Calculated properties

With r2SCAN+rVV10, we obtain for wurtzite GaN with Gd on 50% of the cation sites (stress-free, one quasi-random Ga24Gd24N48 cell) (remark: not checked against measurements) a static k value perpendicular to the c-axis at fixed strain of 14.12 and a static relative permittivity ε$_r$ along c at constant strain of 17.38. Calculations on wurtzite Al0.75Sc0.25N with Y on 16.7% of the cation sites ((0001) film at -1% biaxial strain, one quasi-random Al28Sc12Y8N48 cell) with PBEsol (remark: not checked against measurements) yield a static k value perpendicular to the c-axis at fixed strain of 10.78 and a static relative permittivity ε$_r$ along c at constant strain of 14.64. Calculations on Zn/Ti co-substituted wurtzite Al$_{0.67}$Sc$_{0.33}$N with cation-site fractions of 4.17% Zn and 4.17% Ti (cell and ions relaxed to zero stress, single Al$_{28}$Sc$_{16}$Ti$_2$Zn$_2$N$_{48}$ SQS cell) with HSE06 yield a static k value perpendicular to the c-axis at fixed strain of 9.65 and a static relative permittivity ε$_r$ along c at constant strain of 13.86. Calculations on In/Gd co-substituted wurtzite AlN with cation-site fractions of 16.7% In and 16.7% Gd (cell and ions relaxed to zero stress, single Al$_{32}$In$_8$Gd$_8$N$_{48}$ SQS cell) with r²SCAN yield a static k value perpendicular to the c-axis at fixed strain of 10.00 and a static relative permittivity ε$_r$ along c at constant strain of 11.88. Calculations on wurtzite AlN with B on 16.7% of the cation sites, with the dopants filling whole columns along c (stress-free, Al40B8N48 cell) with HSE06 yield a static k value perpendicular to the c-axis at fixed strain of 8.27 and a static relative permittivity ε$_r$ along c at constant strain of 9.61. Calculations on wurtzite Al0.67Sc0.33N with Ti on 2.08% of the cation sites and C on 2.08% of the anion sites (stress-free, one quasi-random Al31Sc16TiCN47 cell) with PBEsol yield a static k value perpendicular to the c-axis at fixed strain of 10.24 and a static relative permittivity ε$_r$ along c at constant strain of 14.55. Calculations on Ca/Zr co-substituted wurtzite Al$_{0.75}$Sc$_{0.25}$N with cation-site fractions of 2.08% Ca and 2.08% Zr (cell and ions relaxed to zero stress, single Al$_{34}$Sc$_{12}$ZrCaN$_{48}$ SQS cell) with HSE06 yield a static k value perpendicular to the c-axis at fixed strain of 9.16 and a static relative permittivity ε$_r$ along c at constant strain of 12.30. Calculations on wurtzite GaN with Sc on 16.7% of the cation sites, with the dopants filling whole columns along c (stress-free, Ga40Sc8N48 cell) with HSE06 (remark: not checked against measurements) yield a static k value perpendicular to the c-axis at fixed strain of 9.83 and a static relative permittivity ε$_r$ along c at constant strain of 11.30. With r2SCAN+rVV10, we obtain for wurtzite AlN with In on 16.7% of the cation sites, with the dopants filling whole columns along c (stress-free, Al40In8N48 cell) a static k value perpendicular to the c-axis at fixed strain of 8.40 and a static relative permittivity ε$_r$ along c at constant strain of 9.89. With HSE06, we obtain for Zn/Ge co-substituted wurtzite GaN with cation-site fractions of 8.33% Zn and 8.33% Ge (cell and ions relaxed to zero stress, single Ga$_{40}$Zn$_4$Ge$_4$N$_{48}$ SQS cell) (remark: not checked against measurements) a static k value perpendicular to the c-axis at fixed strain of 9.53 and a static relative permittivity ε$_r$ along c at constant strain of 10.66. With r2SCAN+rVV10, we obtain for wurtzite AlN with Be on 2.08% of the cation sites and O on 2.08% of the anion sites (cell and ions relaxed to zero stress, single Al$_{47}$BeN$_{47}$O SQS cell) a static k value perpendicular to the c-axis at fixed strain of 7.77 and a static relative permittivity ε$_r$ along c at constant strain of 9.12. Calculations on Li/Ti co-substituted wurtzite AlN with cation-site fractions of 4.17% Li and 8.33% Ti (cell and ions relaxed to zero stress, single Al$_{42}$Ti$_4$Li$_2$N$_{48}$ SQS cell) with HSE06 yield a static k value perpendicular to the c-axis at fixed strain of 8.50 and a static relative permittivity ε$_r$ along c at constant strain of 10.46. Calculations on Zn/Si co-substituted wurtzite AlN with cation-site fractions of 16.7% Zn and 16.7% Si (cell and ions relaxed to zero stress, single Al$_{32}$Zn$_8$Si$_8$N$_{48}$ SQS cell) with LDA yield a static k value perpendicular to the c-axis at fixed strain of 8.83 and a static relative permittivity ε$_r$ along c at constant strain of 10.05. Calculations on Sr/Ge co-substituted wurtzite AlN with cation-site fractions of 4.17% Sr and 4.17% Ge (cell and ions relaxed to zero stress, single Al$_{44}$Sr$_2$Ge$_2$N$_{48}$ SQS cell) with PBEsol yield a static k value perpendicular to the c-axis at fixed strain of 8.76 and a static relative permittivity ε$_r$ along c at constant strain of 10.88. Calculations on wurtzite-structure ZnO with 25% of its cation sites occupied by Cd ((0001) film, in-plane biaxial strain +3%, a single quasi-random Zn$_{36}$Cd$_{12}$O$_{48}$ configuration) with PBEsol (remark: not checked against measurements; the gap is narrow, which makes responses unsure) yield a static k value perpendicular to the c-axis at fixed strain of 12.46 and a static relative permittivity ε$_r$ along c at constant strain of 13.41. Calculations on wurtzite AlN with Mg on 8.33% of the cation sites and Zr on 8.33% of the cation sites ((0001) film at 0% biaxial strain, one quasi-random Al40Mg4Zr4N48 cell) with r2SCAN+rVV10 (remark: not checked against measurements) yield a static k value perpendicular to the c-axis at fixed strain of 8.60 and a static relative permittivity ε$_r$ along c at constant strain of 11.14. Calculations on Li/P co-substituted wurtzite GaN with cation-site fractions of 4.17% Li and 4.17% P (cell and ions relaxed to zero stress, single Ga$_{44}$Li$_2$P$_2$N$_{48}$ SQS cell) with PBEsol (remark: not checked against measurements) yield a static k value perpendicular to the c-axis at fixed strain of 10.57 and a static relative permittivity ε$_r$ along c at constant strain of 11.60. With r²SCAN, we obtain for wurtzite GaN with Gd on 16.7% of the cation sites ((0001) film at -3% biaxial strain, one quasi-random Ga40Gd8N48 cell) (remark: not checked against measurements) a static k value perpendicular to the c-axis at fixed strain of 10.45 and a static relative permittivity ε$_r$ along c at constant strain of 12.03. With HSE06, we obtain for Li/Zr co-substituted wurtzite GaN with cation-site fractions of 12.5% Li and 25% Zr (cell and ions relaxed to zero stress, single Ga$_{30}$Zr$_{12}$Li$_6$N$_{48}$ SQS cell) (remark: not checked against measurements) a static k value perpendicular to the c-axis at fixed strain of 11.06 and a static relative permittivity ε$_r$ along c at constant strain of 18.80. Calculations on wurtzite Zn0.67Mg0.33O with Hf on 4.17% of the cation sites and compensating vacancies on 4.17% of the cation sites (stress-free, one quasi-random Zn28Mg16Hf2O48 cell) with r2SCAN+rVV10 (remark: not checked against measurements) yield a static k value perpendicular to the c-axis at fixed strain of 7.21 and a static relative permittivity ε$_r$ along c at constant strain of 11.43. Calculations on Mg/V co-substituted wurtzite AlN with cation-site fractions of 16.7% Mg and 8.33% V (cell and ions relaxed to zero stress, single Al$_{36}$Mg$_8$V$_4$N$_{48}$ SQS cell) with r²SCAN yield a static k value perpendicular to the c-axis at fixed strain of 9.25 and a static relative permittivity ε$_r$ along c at constant strain of 10.98. Calculations on wurtzite Al0.67Sc0.33N with Hf on 2.08% of the cation sites and C on 2.08% of the anion sites (stress-free, one quasi-random Al31Sc16HfCN47 cell) with r²SCAN yield a static k value perpendicular to the c-axis at fixed strain of 9.68 and a static relative permittivity ε$_r$ along c at constant strain of 13.78. Calculations on wurtzite-type AlN with scandium on 41.7% of the cation sites, segregated to every second (0001) plane (Al$_{28}$Sc$_{20}$N$_{48}$ supercell, zero stress) with r2SCAN+rVV10 yield a static k value perpendicular to the c-axis at fixed strain of 10.07 and a static relative permittivity ε$_r$ along c at constant strain of 11.85. Calculations on wurtzite-structure Al$_{0.75}$Sc$_{0.25}$N with 8.33% of its cation sites occupied by La ((0001) film, in-plane biaxial strain 0%, a single quasi-random Al$_{32}$Sc$_{12}$La$_4$N$_{48}$ configuration) with PBEsol (remark: not checked against measurements) yield a static k value perpendicular to the c-axis at fixed strain of 11.45 and a static relative permittivity ε$_r$ along c at constant strain of 15.78. Calculations on Ca/Ti co-substituted wurtzite GaN with cation-site fractions of 8.33% Ca and 8.33% Ti ((0001) film, in-plane biaxial strain -2%, a single quasi-random Ga$_{40}$Ca$_4$Ti$_4$N$_{48}$ configuration) with r²SCAN (remark: not checked against measurements) yield a static k value perpendicular to the c-axis at fixed strain of 10.27 and a static relative permittivity ε$_r$ along c at constant strain of 12.99. Calculations on wurtzite GaN with Be on 8.33% of the cation sites and Ge on 8.33% of the cation sites (stress-free, one quasi-random Ga40Be4Ge4N48 cell) with HSE06 (remark: not checked against measurements) yield a static k value perpendicular to the c-axis at fixed strain of 9.49 and a static relative permittivity ε$_r$ along c at constant strain of 10.69. With PBEsol, we obtain for w-Ga$_{0.75}$Sc$_{0.25}$N with 6.25% O on the anion sublattice and 2.08% compensating vacancies on the cation sublattice (cell and ions relaxed to zero stress, single Ga$_{35}$Sc$_{12}$N$_{45}$O$_3$ SQS cell) (remark: not checked against measurements) a static k value perpendicular to the c-axis at fixed strain of 10.73 and a static relative permittivity ε$_r$ along c at constant strain of 13.50. With PBEsol, we obtain for wurtzite-structure AlN with 33.3% of its cation sites occupied by In ((0001) film, in-plane biaxial strain -3%, a single quasi-random Al$_{32}$In$_{16}$N$_{48}$ configuration) (remark: not checked against measurements) a static k value perpendicular to the c-axis at fixed strain of 9.21 and a static relative permittivity ε$_r$ along c at constant strain of 10.55. Calculations on Be/Ti co-substituted wurtzite AlN with cation-site fractions of 25% Be and 25% Ti (cell and ions relaxed to zero stress, single Al$_{24}$Be$_{12}$Ti$_{12}$N$_{48}$ SQS cell) with HSE06 (remark: functionals disagree widely) yield a static k value perpendicular to the c-axis at fixed strain of 11.26 and a static relative permittivity ε$_r$ along c at constant strain of 19.02. Calculations on w-Al$_{0.75}$Sc$_{0.25}$N with 6.25% O on the anion sublattice and 2.08% compensating vacancies on the cation sublattice ((0001) film, in-plane biaxial strain -1%, a single quasi-random Al$_{35}$Sc$_{12}$N$_{45}$O$_3$ configuration) with PBEsol (remark: not checked against measurements) yield a static k value perpendicular to the c-axis at fixed strain of 9.27 and a static relative permittivity ε$_r$ along c at constant strain of 11.89. With r2SCAN+rVV10, we obtain for wurtzite Al$_{0.75}$Sc$_{0.25}$N with Ca on 2.08% of the cation sites and O on 2.08% of the anion sites (cell and ions relaxed to zero stress, single Al$_{35}$Sc$_{12}$CaN$_{47}$O SQS cell) a static k value perpendicular to the c-axis at fixed strain of 9.13 and a static relative permittivity ε$_r$ along c at constant strain of 12.23. With LDA, we obtain for wurtzite Al0.75Sc0.25N with La on 16.7% of the cation sites ((0001) film at 0% biaxial strain, one quasi-random Al28Sc12La8N48 cell) (remark: not checked against measurements) a static k value perpendicular to the c-axis at fixed strain of 13.31 and a static relative permittivity ε$_r$ along c at constant strain of 16.69.